DFT-r2SCAN gives interstitial N paired with Cu substituting for Ir in Ir [Fm3̄m, cubic] (108-site supercell, pair separation 4.25 Å, 1 common host neighbor, N coordinated by 4 Ir) a nearest N–Ir separation of 1.91 Å.